perovskite CaHfS<sub>3</sub> by HSE06 → calculated direct gap E<sub>g</sub>^dir 2.34 eV
SrHf(AsO<sub>4</sub>)<sub>2</sub> (space group C2/m) by HSE06 → calculated direct gap E<sub>g</sub>^dir 5.90 eV
Cd<sub>5</sub>OS<sub>4</sub> (space group I-4m2) by r2SCAN → calculated direct gap E<sub>g</sub>^dir 1.17 eV
Ruddlesden-Popper Sr2TiO4 (space group I4/mmm) by HSE06 → calculated direct gap E<sub>g</sub>^dir 3.71 eV